{"compound": "CuCd(SeO3)2", "space_group": "P21/c", "method": "HSE06+D3", "computed lowest direct bandgap [eV]": 3.94}